MgY<sub>2</sub>Se<sub>3</sub> [I4/mmm, tetragonal], (001) surface, thickness t = 8.6 Å
functional: mBEEF
density of states within about 0.2 eV of the Fermi level: 0.559 states/eV per atom

MnRhSb [F-43m], (110) surface, 6.4 Å film
functional: r2SCAN
density of states within about 0.2 eV of the Fermi level: 0.594 states/eV per atom
largest spin moment on one atom: 4.287 μB

Ti<sub>3</sub>Ir<sub>2</sub>NiIn<sub>2</sub>Al [Amm2, orthorhombic], (010) surface, thickness t = 19.0 Å
functional: HSE06
density of states within about 0.2 eV of the Fermi level: 0.335 states/eV per atom

TaReSi [P-62m, hexagonal], (10-10) surface, thickness t = 11.8 Å
functional: r2SCAN
density of states within about 0.2 eV of the Fermi level: 0.331 states/eV per atom

Y<sub>5</sub>AgIn<sub>4</sub> [P4/mmm, tetragonal], (101) surface, thickness t = 10.5 Å
functional: r2SCAN
density of states within about 0.2 eV of the Fermi level: 0.862 states/eV per atom

Ir<sub>2</sub>CoNi, (100) thin film, t ≈ 7 Å, outermost Co atoms replaced with Fe
functional: HSE12
remark: doubtful
density of states within about 0.2 eV of the Fermi level: 0.263 states/eV per atom
spin polarisation near the Fermi level: 3.74 %

Zn2ZrGe2 [Cmcm], (001) surface, 9.5 Å film
functional: r2SCAN+D3(BJ)-ATM
density of states within about 0.2 eV of the Fermi level: 0.442 states/eV per atom

LaY<sub>5</sub>Bi<sub>6</sub> [C2/m, monoclinic], (010) surface, thickness t = 13.4 Å
functional: HSE06
density of states within about 0.2 eV of the Fermi level: 0.172 states/eV per atom

BaAgCuSb<sub>2</sub> [P4/nmm, tetragonal], (100) surface, thickness t = 7.1 Å
functional: r2SCAN+D3(BJ)
density of states within about 0.2 eV of the Fermi level: 0.416 states/eV per atom

MgNi<sub>2</sub>H<sub>3</sub> [Cmce, orthorhombic], (110) surface, thickness t = 9.9 Å
functional: PBEsol
density of states within about 0.2 eV of the Fermi level: 0.254 states/eV per atom

WCr<sub>3</sub>, (110) thin film, approximately 8 Å thick
functional: HSE06
density of states within about 0.2 eV of the Fermi level: 0.644 states/eV per atom

CaRhP [I4<sub>1</sub>md, tetragonal]
functional: r2SCAN+SOC
density of states within about 0.2 eV of the Fermi level: 0.430 states/eV per atom